Computed values

| Formula | Case | Theory | Remark | Substitutional defect formation energy (μ_C from gaseous CH4 minus 2 H2, μ_Si from bulk solid Si) [eV] | Energy change on moving the impurity to this site from an equivalent site 5.0 Å below the surface [eV] |
|---|---|---|---|---|---|
| C in place of one Si atom in the top plane of the Ni/Si-terminated NiSi(010) surface | axes b < a < c | BEEF-vdW on rescaled rev-vdW-DF2 geometries | the same calculation in rev-vdW-DF2 missed its lab check on pure metals | 3.50 | -0.77 |